Task: estimate the DFT (PBEsol) result for 2H-SiC [P63mc] (started as wurtzite).
Answer: relative energy E_rel (reference: P3m1 structure) -531.3 meV/atom

Q: What does WC give for ordered ZnS0.5Se0.5 [P-4m2] (remark: doubtful: it includes the strain energy of another functional's geometry)?
A: The relative energy E_rel (reference: P3m1 structure) is -4.03 meV/atom.